DFT results

Compound, Case, Functional, new Ge-F bond length in the product [Å]
Ge(111) surface with each topmost Ge atom bonded to one H atom, "etch step (*Ge)3GeH + HF(g) + H2O(g) → (*Ge)3GeF + H2(g) + H2O(g) (HF replacing H, with H2O as the proton's relay), supercell cross-section 1.25 nm²", r2SCAN+rVV10, 1.77